Formula; Symmetry; Method; R at λ = 450 nm [%]; R at λ = 550 nm [%]; R at λ = 633 nm [%]; R at λ = 650 nm [%]
elemental gadolinium (Gd); Fm-3m, No. 225; r2SCAN meta-GGA; 45; 47; 46; 46